DFT results

RPBE//rev-vdW-DF2 run on adlayer of Al(CH3) on Al-terminated γ-TiAl(110), 1.37 nm² of surface per periodic cell (remark: not checked against measurements) finished: mean formation energy per adsorbate (0.7 per nm², against Al(s), CH4(g) and H2(g)) = -0.04 eV, mean formation energy per adsorbate (4.4 per nm², against Al(s), CH4(g) and H2(g)) = 0.07 eV, mean formation energy per adsorbate (5.8 per nm², against Al(s), CH4(g) and H2(g)) = 0.28 eV, mean formation energy per adsorbate (7.3 per nm², against Al(s), CH4(g) and H2(g)) = 0.45 eV, mean formation energy per adsorbate (8.8 per nm², against Al(s), CH4(g) and H2(g)) = 0.58 eV, mean formation energy per adsorbate (9.5 per nm², against Al(s), CH4(g) and H2(g)) = 0.74 eV
HSE06 on r2SCAN geometries run on a-InGaZnO (In:Ga:Zn = 2:3:1), O atom (bonded to 1 In and 2 Ga; 3.67 Å from the defect) at interstitial H (charge -1; as a hydroxyl; nearest metals Ga at 2.3 Å, Ga at 2.4 Å, Ga at 2.5 Å, In at 2.5 Å and In at 2.8 Å) (remark: such values missed their lab check; a learned potential made the glass; it may ionize in a larger cell; metals trap two of the electrons, and in HSE06 such forms are almost never as stable as charge +1) finished: quadrupole coupling C_Q of ¹⁷O = 5.76 MHz
HSE06 on r2SCAN geometries run on a-InGaZnO (In:Ga:Zn = 3:1:2), Ga atom (bonded to 4 O; 3.28 Å from the defect) at interstitial H (charge -1; as H on metal; nearest metals Zn at 1.7 Å, In at 1.9 Å, In at 2.8 Å, Zn at 3.0 Å and Zn at 3.2 Å) (remark: such values missed their lab check; a learned potential made the glass; usually not the lowest form at this charge; includes a lasting rearrangement of the glass) finished: quadrupole coupling C_Q of ⁷¹Ga = -7.9 MHz
r2SCAN+rVV10//rev-vdW-DF2 run on surface reaction Ti(NH)(ads) → TiN(ads) + H(ads) on TiN(100) with mixed N/Ti termination (remark: the same calculation in rev-vdW-DF2 missed its lab check; the barrier may be too low, as DFT didn't follow the whole path) finished: activation barrier from the adsorbed reactant = 0.75 eV
a collision-limit estimate on PBE0-D3(BJ) run on gas-phase reaction Ir(acac)(CO)2 → Ir(acac)(CO) + CO, acac: acetylacetonato (remark: not checked against measurements) finished: log10 of an upper bound on the high-pressure rate constant in s⁻¹ (200 °C) = -14.8, log10 of an upper bound on the high-pressure rate constant in s⁻¹ (300 °C) = -9.0, log10 of an upper bound on the high-pressure rate constant in s⁻¹ (400 °C) = -5.0
CCSD(T)//ωB97X-D3(BJ) run on the gas-phase dissociative electron attachment e⁻ + ZnMe(OH) → ZnMe⁻ + OH (remark: not checked against measurements) finished: thermochemical threshold energy at 0 K = 3.65 eV
RPBE on rescaled r2SCAN geometries run on Ru in P6_3/mmc, no. 194, substrate-free layer, 1.76 nm thick, parallel to the (11-20) plane, thickness 13 ML, temperature 300 K, current direction [1-100] (remark: not checked against measurements; functionals differ widely on its moments) finished: ballistic conductance per width (Fermi level shifted by -0.2 eV) = 15.3 G₀/nm, ballistic conductance per width (Fermi level shifted by -0.1 eV) = 16.0 G₀/nm, ballistic conductance per width (Fermi level shifted by +0.1 eV) = 18.9 G₀/nm, ballistic conductance per width (Fermi level shifted by +0.2 eV) = 19.4 G₀/nm
r2SCAN on r2SCAN+rVV10 geometries run on hydrogen-passivated Si0.5Ge0.5(100)-2×1 surface (one H on each dimer atom), F atom (in C5H3F6O2; bonded to C; one of 6 alike) of reacted hexafluoroacetylacetone (enol) (turned into C5H3F6O2 (with H from the slab, on Si)), coverage = 0.82/nm2 (remark: one random arrangement of the alloy; other products may be lower) finished: Bader charge of F (ground state) = -0.67 e, Bader charge of F (with the core hole, counting its charge) = 0.07 e, adsorbate's gain of Bader electrons with the core hole (which overstates the charge transfer) = 0.07, range of the initial-state F 1s shifts over the like atoms (highest less lowest) = 0.43 eV
RPBE on rescaled r2SCAN geometries run on WC in P-6m2, no. 187, free-standing wire, 0.83 nm across and running along [10-10],, 26 atoms/cell, cell formula W13C13 (remark: not checked against measurements) finished: excess energy over the bulk crystal (0 K) = 1.241 eV/atom, excess energy per nominal surface area (0 K) = 3.88 J/m²
r2SCAN ΔSCF on HSE06 geometries run on HfO2 on SiO2/Si(110), O atom (bonded to 1 Si at 1.62 Å and 2 Hf at 2.14 to 2.17 Å; 0.5 Å into the amorphous HfO2 from the SiO2/HfO2 interface nearest the channel's upper face) in a stack (remark: atoms' shifts narrowly missed their lab check; one small model of the interface; includes this model's interface dipole) finished: core-level O 1s binding-energy shift (relative to the mean line inside the amorphous SiO2 on the channel's upper face) = -0.54 eV
HSE06-D3(BJ) on r2SCAN+rVV10 geometries run on one O atom on free-standing monolayer 1H-MoS2 with O in place of one S of the upper face, where it lands from above finished: computed gap between the filled and empty levels at Γ (in a periodic sheet of 81 atoms) = 2.12 eV
ωB97M-V/SMD//B3LYP-D4 with no outer waters run on [In(C3H11N2)(OH)(H2O)4]³⁺ dissolved in water, octahedral, singlet, ligand bound by 1 amine N, protonated at amine N; ligand, in any protonation state: 1,3-diaminopropane finished: intrinsic atomic orbital charge on In = 1.65 e, intrinsic atomic orbital charge on the 1,3-diaminopropane ligand = 1.18 e, intrinsic atomic orbital charge on the hydroxide ligand = -0.53 e, mean intrinsic atomic orbital charge per water ligand = 0.18 e, intrinsic atomic orbital charge on the most positive H = 0.441 e